DFT results

* InGaZnO<sub>4</sub> in a low-density amorphous state at 5.24 g/cm³, O atom (bonded to 4 In and 1 Zn; to 4 In without the defect; 2.81 Å from the defect) at an O vacancy holding one H (charge -1; as H on metal; the missing O was bonded to 1 In and 2 Zn; nearest metals Zn at 1.9 Å, In at 2.4 Å, Zn at 2.8 Å, Ga at 3.2 Å and Ga at 3.4 Å): r2SCAN (remark: not checked against measurements; a learned potential made the glass; metals trap two of the electrons, and in HSE06 such forms are almost never as stable as charge +1; without the cell's charged background, about 0.2 eV higher per unit of positive charge; with the core hole its sign may differ) initial-state O 1s binding-energy shift (relative to its element's mean in the defect-free film) 0.47 eV, initial-state O 1s binding-energy shift (relative to the same atom without the defect) 0.14 eV
* the aqueous cleavage of the Si-H bond of SiH(GeH3)2-H (a cluster model of SiGe) by water, 3 further explicit waters, in pure water, direct path with no adduct: PBE0-D3(BJ)/SMD//B3LYP-D4 (remark: this method missed its lab check) Gibbs energy barrier at 25 °C (largest rise from the reactants or any minimum reached first) 123.1 kJ/mol, log10 of the Eyring rate per bond in s⁻¹ (25 °C, in pure water) -8.8
* CoSi (P213), off-center Cl on Co's site: PBEsol + defect scattering theory (remark: not checked against measurements; only the initial slope, as a whole at.% may add far less; may not be converged with the cell's size) residual resistivity in the dilute limit 1990 μΩ cm per at.%
* the gas-phase ion-pair formation e⁻ + Mo(NtBu)2(OH)2 → Mo(NtBu)2(OH)⁺ + OH⁻ + e⁻: PBE0-D3(BJ)//ωB97X-D3(BJ) (remark: not checked against measurements) thermochemical threshold energy at 0 K 9.66 eV
* bare Ru(0001), reaction AlCl3 → AlCl2* + Cl*, 1.01 nm² cell, gas at 10 Pa: transition-state theory on r2SCAN+rVV10 (remark: this method missed its lab check on sticking probabilities; the product can fall back, so it assumes a further step that takes 1 s) log10 of the net rate per site in s⁻¹, ignoring competing reactions (150 °C) 3.1, log10 of the net rate per site in s⁻¹, ignoring competing reactions (250 °C) 2.5, log10 of the net rate per site in s⁻¹, ignoring competing reactions (350 °C) 2.1, log10 of the net rate per site in s⁻¹, ignoring competing reactions (450 °C) 1.8
* a-SiO<sub>2</sub> with 4.1 surface OH sites per nm², band of the antisymmetric N-C stretch of CH3 bonded to N (mixed with the rock of CH3 bonded to N; one mode per cell) at the reacting site before the step O-H* + O-Hf(C5H5)(NMe2)2* → (O)2Hf(C5H5)(NMe2)* + HNMe2 (earlier: HfCp(NMe2)3 binds at O-H and loses NMe2 as HNMe2), cell covering 1.5 square nanometres: rev-vdW-DF2 (remark: such values missed their lab check in r2SCAN+rVV10; one small patch, and a learned potential made the glass) harmonic wavenumber 1135 cm-1
* reaction chain-C6* → CCCCC* + C* on Si-terminated tetragonal WSi2(112), chain-C6: a chain of bare carbon atoms: RPBE//rev-vdW-DF2 (remark: not checked against measurements; the surface itself rearranges) reaction energy (each species adsorbed separately) 0.64 eV
* polar orthorhombic (Pca21) Hf<sub>0.5</sub>Zr<sub>0.5</sub>O<sub>2</sub> with Sc on 12.5% of the cation sites and Nb on 12.5% of the cation sites, 0 GPa, Hf<sub>12</sub>Zr<sub>12</sub>Sc<sub>4</sub>Nb<sub>4</sub>O<sub>64</sub> quasirandom supercell, single configuration: HSE06 (remark: not checked against measurements) calculated band gap (counting any defect levels) 4.67 eV